compound	symmetry	theory	remark	energy of formation [eV/atom]
rhombohedral TaW₆	R3̄, rhombohedral	BEEF-vdW	doubtful: it includes the strain energy of another functional's geometry	0.0
hexagonal U₃Pd₂PtIn₃	P6̄, hexagonal	HSE06	doubtful: it includes the strain energy of another functional's geometry	-0.8
BaPb3Cu4Te8	I4mm	r²SCAN	-	-0.4
orthorhombic SiSn	Pnnm, orthorhombic	PBEsol+SOC	doubtful: it includes the strain energy of another functional's geometry	0.1